DFT results

Within DFT (r2SCAN), Ti3Co3Pt2Al2 (C2/m) is found to have a ΔE_f of -0.73 eV per atom.